Computed values

At the HSE06 on r2SCAN geometries level, an O atom (bonded to 1 In and 2 Zn; to 1 In, 1 Ga and 2 Zn without the defect; 2.90 Å from the defect) at an O vacancy (charge 0; the missing O was bonded to 1 In, 1 Ga and 1 Zn; nearest metals Ga at 1.6 Å, In at 2.4 Å, Zn at 2.5 Å, Zn at 2.8 Å and In at 3.0 Å) in non-crystalline InGaZnO4 formed by cooling at 270 kelvin per picosecond (remark: such values missed their lab check; a learned potential made the glass; it may ionize in a larger cell) shows a quadrupole coupling C_Q of ¹⁷O of 4.12 MHz.